First-principles data

When the Mg_Hf–W_Hf center in HfZrO4 (No. 7) (polar orthorhombic phase, Hf and Zr in alternate (001) planes, charge -1, spin 1/2, about C1 symmetry, nucleus: Hf with 7 O at 2.03 to 2.26 Å, 3.81 Å from the atom with the most spin) is calculated with HSE06 (remark: hardly checked against measurements for such a metal; the isotropic part lacks core polarization), the smallest-magnitude principal value of the ¹⁷⁷Hf hyperfine tensor is 3.00 MHz, the hafnium-177 hyperfine interaction tensor eigenvalue with the middle absolute value is 3.12 MHz and the largest-magnitude principal value of the ¹⁷⁷Hf hyperfine tensor is 4.08 MHz. When the Sr_Hf–H_i center in orthorhombic HfO2 (No. 29) (charge 0, spin 1/2, about C1 symmetry, nucleus: Hf with 7 O at 2.01 to 2.32 Å, 2.09 Å from the atom with the most spin) is calculated with HSE06 (remark: this charge is never the stable one; the electron may be partly the host's own; the isotropic part lacks core polarization), the smallest-magnitude principal value of the ¹⁷⁷Hf hyperfine tensor is -23.3 MHz, the hafnium-177 hyperfine interaction tensor eigenvalue with the middle absolute value is -24.0 MHz and the largest-magnitude principal value of the ¹⁷⁷Hf hyperfine tensor is -26.5 MHz. When the Ge_Al–Hf_Al center in alpha-Al2O3 (charge +1, spin 1/2, about C3 symmetry, nucleus: Hf with 6 O at 2.03 to 2.06 Å, part of the defect, 2.78 Å from the atom with the most spin) is calculated with HSE06 (remark: this charge is never the stable one; the isotropic part lacks core polarization), the smallest-magnitude principal value of the ¹⁷⁷Hf hyperfine tensor is -14.2 MHz, the hafnium-177 hyperfine interaction tensor eigenvalue with the middle absolute value is -15.5 MHz and the largest-magnitude principal value of the ¹⁷⁷Hf hyperfine tensor is -15.5 MHz. When Bi_Hf in hafnon (HfSiO4) (charge 0, spin 1/2, about D2d symmetry, nucleus: Hf with 8 O at 2.10 to 2.29 Å, 3.65 Å from the atom with the most spin, mean of 4 alike) is calculated with HSE06 (remark: the isotropic part lacks core polarization), the smallest-magnitude principal value of the ¹⁷⁷Hf hyperfine tensor is -4.20 MHz, the hafnium-177 hyperfine interaction tensor eigenvalue with the middle absolute value is -4.21 MHz and the largest-magnitude principal value of the ¹⁷⁷Hf hyperfine tensor is -4.68 MHz.